Computed values

1. alpha-Al2O3 [R-3c], Zr on the Al site next to Hf on the Al site, charge +1, spin 1/2, about C3 symmetry, nucleus: Al with 6 O at 1.81 to 2.01 Å, 3.65 Å from the atom with the most spin, mean of 3 alike: r2SCAN on HSE06 geometries ²⁷Al quadrupolar coupling constant 2.49 MHz, integrated spin magnetization in the atom's Voronoi volume 0.001 electrons
2. bare monoclinic HfO2(-111), Cl atom (bonded to 2 Hf of the surface) of reacted WCl6 (split into Cl5W (on Hf and O) and Cl (on Hf)), coverage 0.76 per nm²: PBEsol ΔSCF on r2SCAN+rVV10 geometries (remark: not checked against measurements; other products may be lower) Cl 2p3/2 core-level shift (CLS) from the line of Cl bound to W in gas-phase WCl6 -1.88 eV